According to r2SCAN, Tl7SbH12 in Pm has a states at the Fermi level of 0.18 per eV per atom.
According to r2SCAN, Rb4K2Be2O5 in C2/m has a mean Bader basin volume (Rb) of 25.4 Å³, a mean Bader basin volume (K) of 19.0 Å³, a mean Bader basin volume (Be) of 1.8 Å³ and a mean Bader basin volume (O) of 19.4 Å³.
At the r2SCAN level, Y2Mn12P7 in P-6 shows a mean Bader charge (Y) of 1.68 e, a mean Bader charge (Mn) of 0.58 e and a mean Bader charge (P) of -1.47 e.
According to r2SCAN, Cs4RbU3O12 in Im-3m has a calculated band gap of 0.00 eV.
According to r²SCAN+U, orthorhombic MgZnMnO4 in Imma, no. 74 has an elastic constant (C44) of 96.2 GPa, an elastic constant (C55) of 108 GPa and an elastic constant (C66) of 54.9 GPa.
According to r²SCAN+rVV10, Cs2PdBr3F in Amm2 has a formation energy of -1.62 eV per atom.
According to r2SCAN, monoclinic cesium neodymium tetraphosphate (CsNdP<sub>4</sub>O<sub>12</sub>) in P2<sub>1</sub> has an electron density of states mass of 0.56 m_e, an effective density of conduction states at 300 K of 1.1e+19 per cm³, a distance to the next conduction band of 0.65 eV, a hole mass of 19 m_e, a hole density of states mass of 22 m_e and an effective density of valence states at 300 K of 2.6e+21 per cm³.
At the r2SCAN level, hexagonal Zr<sub>3</sub>C<sub>2</sub>P in P6<sub>3</sub>/mmc shows a permittivity at 633 nm (ε1) of 12 and a permittivity at 633 nm (ε2) of 22.
According to r2SCAN, orthorhombic Ti<sub>5</sub>Rh<sub>6</sub>Au in Immm has a states at Fermi level with spin-orbit coupling of 0.68 per eV per atom.
According to r²SCAN+rVV10, Sn5AsSe4 in I4/m has an elastic constant (C11) of 115 GPa, an elastic constant (C12) of 30.9 GPa, an elastic constant (C13) of 20.8 GPa, an elastic constant (C33) of 140 GPa, an elastic constant (C44) of 14.2 GPa and an elastic constant (C66) of 31.7 GPa.
At the r²SCAN+rVV10 level, monoclinic AuSnAs in C2 shows a formation energy of -0.08 eV per atom.
According to r2SCAN, cubic KTl<sub>4</sub>F<sub>12</sub> in Im-3 has a nearest neighbours (Tl–F) of 2.20 Å and a nearest neighbours (K–F) of 2.92 Å.